PtFeCo3Ni3 [C2/m, #12]; revPBE (remark: doubtful: it includes the strain energy of another functional's geometry); mixing enthalpy with respect to Fm-3m PtFeNi6 and Fm-3m PtFeCo6: 0.494 meV atom⁻¹